| Crystal | Symmetry | Functional | net spin moment [μB/atom] |
|---|---|---|---|
| Ca<sub>2</sub>RhRuO<sub>6</sub> | P2<sub>1</sub>/c, monoclinic | r²SCAN | 0.30 |
| Cs<sub>3</sub>Fe<sub>2</sub>I<sub>8</sub> | C2/m, monoclinic | r2SCAN+U+rVV10 | 0.00 |